Calculated properties

Selenium on a lattice site (SeC) in cubic diamond (C) (charge +2, atom: C with 3 C at 1.52 Å and 1 Se at 1.78 Å, 1.8 Å from the defect) was studied in HSE06 ΔSCF on r2SCAN geometries (remark: such values missed their lab check), where its core-level C 1s binding-energy shift (relative to the perfect crystal) equals 2.67 eV.
A carbon dopant on a nitrogen site paired with an oxygen dopant on a nitrogen site (CN–ON) in beta-Si3N4 (charge 0, on the N site with 3 Si at 1.73 to 1.74 Å and the N site with 3 Si at 1.73 Å, atom: C with 3 Si at 1.71 to 1.76 Å, part of the defect) was studied in PBEsol ΔSCF on r2SCAN geometries (remark: such values missed their lab check), where its core-level C 1s binding-energy shift (relative to C on Si's site at charge 0) equals -7.72 eV.
A carbon dopant on a silicon site paired with a fluorine dopant on an oxygen site (CSi–FO) in alpha-quartz SiO2 (No. 154) (charge -1, atom: C with 3 O at 1.41 to 1.46 Å and 1 Si at 2.15 Å, part of the defect) was studied in HSE06 ΔSCF on r2SCAN geometries (remark: such values missed their lab check), where its core-level C 1s binding-energy shift (relative to C on Si's site at charge 0) equals -3.99 eV.
A C atom (in CH3AlCl; bonded to 3 H and Al) of reacted AlMeCl2 (split into CH3AlCl (on Ru) and Cl (on Ru)) on bare Ru(0001) slab (coverage 0.99 × 10¹⁴ cm⁻²) was studied in RPBE ΔSCF on r2SCAN+rVV10 geometries (remark: not checked against measurements; other products may be lower), where its core-level C 1s binding-energy shift (relative to C bonded to 3 H and Al in gaseous AlMeCl2, after adding the adsorbate-free surface's work function) equals -2.40 eV.
Within PBEsol ΔSCF on r2SCAN+rVV10 geometries, a C atom (in C4H12N, which has no bond to the surface; bonded to 2 H and 2 C; one of 2 alike) of reacted BuNH2 (turned into C4H12N (with H from the slab, with no bond to the surface)) on hydroxyl-covered anatase TiO2(001) with a terminal OH density of 4.7 × 10¹⁴ cm⁻² (coverage 0.78 × 10¹⁴ cm⁻²) (remark: not checked against measurements; the real surface's full reconstruction is left out; other products may be lower) is found to have a core-level C 1s binding-energy shift (relative to C bonded to 2 H and 2 C in gaseous BuNH2, 1.52 and 1.52 Å from its heavy neighbours) of -0.05 eV.
A C atom (bonded to O and Co, and to 2 Ru and Al of the surface; one of 2 alike) of intact adsorbed Co(CO)3(NO) on bare RuAl(110) (coverage 1.00 per nm²) was studied in PBEsol ΔSCF on r2SCAN+rVV10 geometries (remark: not checked against measurements; at best metastable, as a reacted form is lower), where its core-level C 1s binding-energy shift (relative to C bonded to O and Co in gaseous Co(CO)3(NO), after adding the adsorbate-free surface's work function) equals -3.52 eV.
A C atom (bonded to H and 2 C, and to Ir of the surface; one of 2 alike) of intact adsorbed Pt(MeCp)Me3 on bare Ir(111) slab (coverage 0.98 × 10¹⁴ cm⁻²) was studied in PBEsol ΔSCF on r2SCAN+rVV10 geometries (remark: not checked against measurements), where its core-level C 1s binding-energy shift (relative to C bonded to H, 2 C and Pt in gaseous Pt(MeCp)Me3, 1.41, 1.43 and 2.33 Å from its heavy neighbours, after adding the adsorbate-free surface's work function) equals -0.70 eV.
A vacant carbon site (VC) in 4H-SiC (4H polytype, charge 0, on the C site with 4 Si at 1.89 Å, atom: C with 4 Si at 1.89 to 1.98 Å, 3.0 Å from the defect) was studied in PBEsol ΔSCF on r2SCAN geometries (remark: such values missed their lab check), where its core-level C 1s binding-energy shift (relative to the same site in the perfect crystal) equals 0.25 eV and its core-level C 1s binding-energy shift (relative to the mean over C's sites in the perfect crystal) equals 0.27 eV.